Computed values

With r²SCAN+rVV10, we obtain for C$_{12}$H$_{10}$Cl$_2$N$_2$Zn in P$\bar{1}$ a hole mass (at 22° from [1−1−1]) of 1.4 m_e and a hole mass (at 3° from [111]) of 3.2 m_e.
With r²SCAN+rVV10, we obtain for Cs$_3$Sc$_2$Cl$_9$ in R$\bar{3}$c a hole mass (in the ab plane) of 3.0 m_e and a hole mass (along c) of 2.8 m_e.